DFT results

Q: What does r2SCAN+SOC give for a Pb_Ta center in HfSi6TaZr in P2, No. 3 (1 of 4 replaced) (remark: doubtful: it includes the strain energy of another functional's geometry)?
A: The substitutional energy is 4.9 eV.